Simulation summary

| Compound | Symmetry | Case | Functional | Remark | Result |
|---|---|---|---|---|---|
| interstitial Rh atom in amorphous SiOC with 9% C and no H | - | in the +2 charge state, mean over the most stable site of each cell | r2SCAN meta-GGA | the glass is a bond-switching model | Bader charge of Rh 0.70 e; net spin moment 1.7 μB |
| clean Ge(111)-2×2 with adatoms | - | reaction NH3(g) → NH2* + H* (dissociative adsorption; NH2 goes to the Ge adatom and H to the Ge rest atom) at an adatom and the nearest rest atom (bare Ge and bare Ge), 1.66 nm² cell | transition-state theory on HSE06-D3(BJ)//r²SCAN+rVV10 | r2SCAN+rVV10 missed its lab check on barriers | log10 of the rate of crossing the barrier in s⁻¹ (from the gas at 1 Torr, per free site, 300 °C) -1.5; log10 of the rate of crossing the barrier in s⁻¹ (from the gas at 1 Torr, per free site, 400 °C) -1.0; log10 of the rate of crossing the barrier in s⁻¹ (from the gas at 1 Torr, per free site, 500 °C) -0.5; log10 of the rate constant of crossing the barrier in s⁻¹ (from the adsorbed state, 300 °C) 4.7; log10 of the rate constant of crossing the barrier in s⁻¹ (from the adsorbed state, 400 °C) 5.7; log10 of the rate constant of crossing the barrier in s⁻¹ (from the adsorbed state, 500 °C) 6.5 |
| SiO2(101) (α-cristobalite, 4.9 single silanols/nm²) | - | band of the bend of OH bonded to Hf (mixed with the torsion of OH bonded to Si; one mode per cell) at the reacting site after the step Hf-O-H* + AlMe3 → Hf-O-AlMe2* + CH4 (earlier: HfCl4 binds at O-H and loses Cl as HCl, then H2O replaces the grafted group's Cl with OH, releasing HCl (three times)), cell covering 1.6 square nanometres | rev-vdW-DF2 | such values missed their lab check in r2SCAN+rVV10; the product may have lower forms; less sure, as it couples to atoms that were held | harmonic wavenumber 472 cm-1 |
| Y diffusion along the Σ5 (210)[001] symmetric tilt grain boundary in fcc Rh | - | - | r2SCAN meta-GGA | this method missed its lab check | energy of the substitutional Y above the most stable state of Y there 0.56 eV; energy of the pair of substitutional Y and a vacancy on Rh sites above the most stable state of Y there 0.00 eV; energy of the Y interstitial or interstitialcy above the most stable state of Y there 1.57 eV |
| monoclinic HfO2 | P21/c | Ta_Hf–Ba_Hf, charge 0, spin 1/2, about C1 symmetry, nucleus: Ba with 8 O at 2.41 to 3.28 Å, part of the defect, 4.42 Å from the atom with the most spin | HSE06 hybrid DFT | this charge is never the stable one; the isotropic part lacks core polarization | principal ¹³⁷Ba hyperfine value (smallest in size) 57.8 MHz; principal ¹³⁷Ba hyperfine value (middle in size) 58.3 MHz; principal ¹³⁷Ba hyperfine value (largest in size) 141 MHz |
| GaP | - | Ru_Ga center, charge -1, spin 1, about C3v symmetry, nucleus: Ga with 4 P at 2.37 to 2.38 Å, 3.84 Å from the atom with the most spin, mean of 3 alike | DD-PBE0 on HSE06 geometries | the ground state is unsure; the isotropic part lacks core polarization | isotropic ⁶⁹Ga hyperfine coupling a 63.7 MHz; axial ⁶⁹Ga hyperfine coupling b (A∥ = a + 2b) 2.15 MHz |
| reaction Mo((CH3)3CN)2(HN(CH3)2)(NH)* → Mo((CH3)3CN)2(NH)* + HN(CH3)2* on Mo/N-terminated β-Mo2N(001) | - | - | optB88-vdW//rev-vdW-DF2 | the same calculation in rev-vdW-DF2 missed its lab check | activation barrier from the adsorbed reactant 0.39 eV |
| interstitial C at the Σ5 (310)[001] symmetric tilt grain boundary in θ-CuAl2 | - | 1.1 solutes per nm² of boundary | r2SCAN meta-GGA | may include another fault beside the boundary | shortest C-Al distance 1.99 Å; expansion normal to the boundary, relative to the clean one 0.07 Å |
| CaMgSi2O6 (amorphous) | - | one N2 molecule, at one cell's bottleneck, in a ring of 1 Ca, 1 Mg, 3 Si and 5 O atoms, centred 1.49 Å from the nearest atom of the undisturbed glass, closest contact N to O 2.34 Å, at the transition state | r²SCAN+rVV10 | a learned potential made the glass; bonds of the glass change; a lower path may be missing | Bader charge of the molecule -0.19 e; bond length in the molecule 1.120 Å; largest displacement of an atom of the glass 1.24 Å; strain energy of the glass 1.83 eV; strain energy that stays once the gas is removed 0.11 eV |
| Rh atom dissolved interstitially in amorphous TeO2 | - | charge state +2, E_F at midgap, averaged over the lowest-energy site of each cell | PBEsol on r²SCAN geometries | not checked against measurements; a learned potential made the glass | solution energy (against bulk Rh) 1.66 eV; solution energy (against a free Rh atom) -5.02 eV |
| amorphous In-Ga-Zn oxide (In:Ga:Zn = 1:2:1) | - | Ga atom (bonded to 4 O; 2.78 Å from the defect) at an O vacancy holding two H (charge +2; as one H on metal and a hydroxyl; the missing O was bonded to 2 Ga and 1 Zn; nearest metals Ga at 1.6 Å, Zn at 2.7 Å, Ga at 2.8 Å, Ga at 2.8 Å and Ga at 3.1 Å) | r2SCAN meta-GGA | such values missed their lab check; a learned potential made the glass | quadrupole coupling C_Q of ⁷¹Ga -10.0 MHz; field-gradient asymmetry η 0.85 |
| monoclinic WO3 | P21/c | Ar_i center | r2SCAN meta-GGA | - | Bader charge of the Ar atom (defect charge 0) -0.02 e |
| C diffusion along the (21-31) twin boundary in hcp Ru | - | - | RPBE | the same calculation in r2SCAN missed its lab check | migration barrier of the interstitial C (along [-12-1-3]) 0.38 eV; migration barrier of the interstitial C (in the plane, perpendicular to [-12-1-3]) 1.20 eV |
| GaN | - | Li_Ga–Ge_Ga, N↑ − N↓ equivalent to 2 μB at q = +1 and 1 μB at q = 0 | DD-r²SCAN | the carrier changes its orbital on the way; from an extrapolated curve; such barriers missed their lab check, and real ones can be far lower | classical capture barrier from the configuration-coordinate curves (electron capture at charge +1) 1.66 eV; Marcus capture barrier (electron capture at charge +1) 2.23 eV; classical capture barrier from the configuration-coordinate curves (hole capture at charge 0) 0.00 eV; Marcus capture barrier (hole capture at charge 0) 0.01 eV |
| 4H-SiC | P63mc | Be_Si–Be_Si, 4H polytype, charge -1, spin 1/2, on the hexagonal site of Si and the hexagonal site of Si, about C1 symmetry, nucleus: Si with 4 C at 1.87 to 1.89 Å, 1.87 Å from the atom with the most spin | DD-PBE0 on HSE06 geometries | the isotropic part lacks core polarization | isotropic ²⁹Si hyperfine coupling a 20.2 MHz; axial ²⁹Si hyperfine coupling b (A∥ = a + 2b) 0.49 MHz |
| In-doped α-PbO2-type TiO2 (2 In_Ti + 1 V_O per 16 f.u.) | - | lowest-energy config. found, stress σ = 0, s.g. P1 | r²SCAN+rVV10 | not checked against measurements; the α-PbO2-type cell's phonons weren't tested | shortest lattice constant 4.591 Å; middle lattice constant 4.967 Å; longest lattice constant 5.544 Å; volume per formula unit 31.60 Å³; largest displacement from an ideal site 0.37 Å |